Formula; Space group; Case; Functional; Result
Al2SeS; R3m; -; LDA; harmonic average of the effective mass of holes over crystal directions 0.463 m_0
body-centered cubic molybdenum; -; -; r²SCAN; "average DOS within approximately ±0.2 eV of the Fermi level 0.566 states/eV per atom; mean Fermi velocity ⟨vF⟩ 8.262 10⁵ m/s"
VCaBaO4; I4mm; lattice fixed to that of SrCaVO4; r²SCAN+rVV10; total magnetic moment per atom 0.1 μB/atom
LuNaSe2; R-3m; -; r²SCAN; lowest zone-center optical phonon frequency (negative if imaginary) 109.9 cm^-1
CoSr3Si2O8; C2/c; -; PBE+U; maximum atom-resolved spin moment 2.760 Bohr magnetons
Sn2Pt2YGd; R3m; lattice fixed to that of GdYPt2Bi2; LAK; maximum atom-resolved spin moment 6.908 Bohr magnetons
Ge4SeS3; Pm-3m; -; PBEsol; lowest zone-center optical phonon frequency (negative if imaginary) -96.82 cm^-1
Ga7BAs8; Pm; -; GFN1-xTB (tight binding); volume per atom 22 Å³/atom
Sb; Fm-3m; -; PBE; "density of states at the Fermi level 0.722 states/eV per atom; mean Fermi velocity ⟨vF⟩ 13.43 10⁵ m/s"
barium metaplumbate; Imma; (001) biaxial strain, ε = +2.4%; PET-OMat-S (machine-learned potential); "E_strained − E_unstrained 9.537 meV/atom; ⟨σ∥⟩ (tension positive) 3.711 GPa"
ZrSe2; -; sheet; PET-MAD-S 1.6 (machine-learned potential); average in-plane Young's modulus of the sheet 66.31 N/m
SrBVO5; P3121; -; PBE+U; calculated lowest unoccupied minus highest occupied band energy on the Brillouin-zone sampling grid (can exceed the band gap, 0 if smaller than 0.1 eV) 2.33 eV